DFT results

Formula & Symmetry & System & Method & Remark & Result & measured \\
\hline
orthorhombic CsAuSe & Cmcm & +2.4% axial strain in the [100] direction & DFT (PBE) & - & mean electronic relative permittivity 4.245; long-wavelength refractive index (mean over directions) 2.060 & - \\
orthorhombic YAl$_3$N$_4$ & Cmmm & +3% biaxial strain parallel to (001) & DFT (PBE) & - & mean electronic relative permittivity 7.245 & - \\
α-lithium aluminate & - & - & PBE+D3 & - & mean electronic relative permittivity 3.089 & - \\
hexagonal gallium phosphide & - & uniaxially strained by +2.4% along [11$\bar{2}$0], zero transverse strain & DFT (PBE) & doubtful & mean electronic relative permittivity 10.53 & unstrained GaP (cubic, F-43m): electronic permittivity 9.11 \\
Y2InGaO6 & P-3m1 & - & DFT (PBEsol) & doubtful & mean electronic relative permittivity 5.020; long-wavelength refractive index (mean over directions) 2.240 & - \\
tetragonal CsAuCl$_3$ perovskite & - & +1.6% axial strain in the [001] direction & DFT (PBEsol) & doubtful & mean electronic relative permittivity 12.17; long-wavelength refractive index (mean over directions) 3.488 & - \\
monoclinic In$_2$BAlN$_4$ & Cm & - & DFT (PBE) & doubtful & mean electronic relative permittivity 8.373; long-wavelength refractive index (mean over directions) 2.894 & - \\
tetragonal Tl$_2$In$_2$IClBr$_2$ & P4mm & - & DFT (PBE) & - & mean electronic relative permittivity 5.909 & - \\